Task: estimate the PBEsol result for the (10-10) surface of Mg2Ni3In [P6_3/mmc, no. 194] (d_slab = 8.8 Å).
Answer: workfunction 3.91 eV

Task: estimate the BEEF-vdW result for a neutral Mg vacancy (14-fold site) in Sr4Mg3Al [P4/mmm] (32-atom cell, from the pure elements) (remark: doubtful: it includes the strain energy of another functional's geometry).
Answer: defect formation enthalpy ΔHf 0.63 eV